Si (silicon), Te-Te pair (Te(Si)–Te(Si)), +1 charge state, S = 1/2, near-C3v symmetry by DD-PBE0 on HSE06 geometries (remark: probably depends on the cell's size) -> net spin on all the Si atoms 0.95 electrons, net spin on all the Te atoms 0.04 electrons